DFT results

## Cd2MgSSe2 in Imm2, No. 44
GGA-PBEsol results
calculated energy gap: 1.19 eV

## Re2ZnO8 in P-3m1, No. 164, two-dimensional crystal, 2 layers thick
HSE06+D3(BJ) results
calculated energy gap: 5.41 eV